With DFT-r2SCAN, we obtain for a HfTa2C2(010) slab [Immm] a surface energy σ of 2.3 J/m^2.
Calculations on a NaSr15Co8Nb8O48(111) slab [F-43m] (no spin) with r2SCAN+U yield a surface energy σ of 1.8 J/m^2.
Calculations on a Cu7MgIn8Te16(112) slab [I-4] with DFT-r2SCAN yield a surface energy σ of 0.4 J/m^2.
With r2SCAN+U, we obtain for the (010) surface of Ba8Ca7HgMo8F56 [P1] (remark: may be polar) a surface energy σ of 0.6 J/m^2.
With r2SCAN+rVV10, we obtain for a Tl2HgSnTe4(100) slab [I-42m] a surface energy σ of 0.3 J/m^2.
With DFT-r2SCAN, we obtain for a ZnPtF6(01-12) slab [R-3] a surface energy σ of 0.4 J/m^2.
With r2SCAN+rVV10, we obtain for the (100) surface of Al2TeSe4 [I4/m] a surface energy σ of 0.3 J/m^2.
With DFT-r2SCAN, we obtain for a Sn5Te6(0001) slab [R-3m] a surface energy σ of 0.1 J/m^2.
Calculations on a LaPtIn(11-21) slab [P-62m] (another cut) with DFT-r2SCAN yield a surface energy σ of 1.1 J/m^2.
Calculations on an Ag2ZnSiTe4(100) slab [I-4] with DFT-r2SCAN (remark: perhaps lowered by a distortion) yield a surface energy σ of 0.3 J/m^2.
Calculations on the (10-11) surface of C6N16 [P63/m] with r2SCAN+rVV10 yield a surface energy σ of 0.1 J/m^2.
With DFT-r2SCAN, we obtain for the (310) surface of ScHfOs2 [Fm-3m] a surface energy σ of 2.8 J/m^2.
Calculations on an Y4GaN3(0001) slab [P63/mmc] with r2SCAN+rVV10 yield a surface energy σ of 1.8 J/m^2.
With DFT-r2SCAN, we obtain for the (10-11) surface of PtAg6 [R-3m] a surface energy σ of 1.1 J/m^2.
Calculations on a chalcopyrite CdSnAs2(211) slab with DFT-r2SCAN yield a surface energy σ of 0.6 J/m^2.
Calculations on a VAl5(11-20) slab [P6322] with DFT-r2SCAN yield a surface energy σ of 1.3 J/m^2.
Calculations on a defect chalcopyrite ZnGa2Te4(102) slab with r2SCAN+rVV10 yield a surface energy σ of 0.5 J/m^2.
Calculations on a NaAgGeO3(010) slab [P212121] with DFT-r2SCAN yield a surface energy σ of 0.7 J/m^2.
Calculations on a LiTl7Ti8W8O40F8(11-1) slab [Cm] with DFT-r2SCAN (remark: perhaps lowered by a distortion) yield a surface energy σ of 0.6 J/m^2.
With r2SCAN+rVV10, we obtain for a HgIn2Se3(201) slab [Pmma] a surface energy σ of 0.3 J/m^2.
With r2SCAN+rVV10, we obtain for a ZrCuSiAs(111) slab [P4/nmm] a surface energy σ of 1.8 J/m^2.
Calculations on a Sc2Hf3N4(40-1) slab [C2/m] with DFT-r2SCAN yield a surface energy σ of 1.6 J/m^2.
Calculations on a PdSnSe2(111) slab [Pmn21] with r2SCAN+rVV10 yield a surface energy σ of 0.6 J/m^2.
Calculations on a Zr2IrGa8(112) slab [P4/mmm] with DFT-r2SCAN yield a surface energy σ of 1.0 J/m^2.